Computed values

Crystal  Space group  Theory  Calculated E_gap [eV]
KZnNpS3  Cmcm, No. 63  r2SCAN+rVV10  0.73
SrCaPI  R3m, No. 160  HSE06 hybrid DFT  2.31
ScFePd6  P4/mmm  r2SCAN meta-GGA  0.00
SrSnS3  Cmcm, No. 63  r2SCAN meta-GGA  0.60